Task: estimate the r2SCAN result for Sr2Pd5In4 in Fmmm.
Answer: spectral width of the hyperbolic regime 0.00 eV and mean imaginary dielectric constant ε₂ due to interband transitions at wavelengths of 800 to 2500 nm 42

Task: estimate the r²SCAN+rVV10 result for Tl5Br6 in C2/m.
Answer: closest Tl–Br contact distance 3.02 angstrom

Q: What does r2SCAN give for orthorhombic TbNi4Si (terbium nickel silicide) in Cmmm?
A: The partial DOS of Tb 5d states at EF per eV and Tb atom is 0.45, the partial DOS of Ni 3d states at EF per eV and Ni atom is 0.54 and the partial DOS of Si 3p states at EF per eV and Si atom is 0.36.

Task: estimate the r²SCAN with spin–orbit coupling result for Nb4FeNi in P4/mcc.
Answer: MAE/V -0.99 MJ/m³, magnetic anisotropy energy (MAE) -0.58 meV per magnetic atom and spin contribution to the magnetization 0.11 T

Task: estimate the r2SCAN result for trigonal intermetallic Sc2Pd4In3 in P-3m1.
Answer: bare plasma frequency ωpl 4.41 eV, Fermi-surface rms average of vF 5.65 ×10⁵ m/s, bulk resistivity × electron mean free path 15.3 ×10⁻¹⁶ Ω m², smallest intraband plasma frequency 3.46 eV, highest plasma frequency ωp in any direction 4.81 eV and ρλ product along the best axis 13.0 ×10⁻¹⁶ Ω m²

Q: What does r²SCAN+rVV10 give for monoclinic HgIF in P2_1/m?
A: The electron effective mass parallel to the layers is 0.24 m0, the electron effective mass for density of states calculations is 0.26 m0, the effective density of states for electrons at T = 300 K is 3.3e+18 cm^-3, the E_CB2 − E_CB1 is 1.85 eV, the hole effective mass is 0.70 m0 and the in-plane hole mass is 0.51 m0.

Q: What does r2SCAN give for tetragonal intermetallic Zr12Zn3In in P4/mmm?
A: The unscreened Drude ħω_p is 3.23 eV, the lowest plasmon frequency is 16.13 eV, the −Re(ε)/Im(ε) at a wavelength of 633 nm is 0.24, the solar absorptivity of the opaque material is 37 %, the T_vis of a 10 nm film is 23 % and the spectral width of the hyperbolic regime is 0.00 eV.

Task: estimate the r²SCAN+rVV10 result for orthorhombic KNp2Se6 (potassium neptunium selenide) in Immm.
Answer: magnetization 0.33 T and spin polarisation P(EF) 100 %